First-principles data

Task: estimate the DFT (r2SCAN) result for CaGd2ThAs4 in I4/mmm.
Answer: bulk modulus B_0 76 GPa

Q: What does DFT (r2SCAN) give for Ca5In2Sb2P4 in Pbam?
A: The bulk modulus B_0 is 51 GPa.

Q: What does DFT (r2SCAN) give for Pt2SnBi in P-6m2?
A: The bulk modulus B_0 is 128 GPa.

Task: estimate the DFT (r2SCAN) result for Cs2Rb2Mg3Br4Cl6 in Cmce.
Answer: bulk modulus B_0 18 GPa